First-principles data

## Ta at the Mo Σ3 (112) symmetric tilt GB with [1-10] tilt axis (bcc), A = 0.73 nm² per solute
RPBE results
remark: the same calculation in r2SCAN missed its lab check
segregation energy from a substitutional site in bulk Mo (negative if bound) (most stable site): 0.03 eV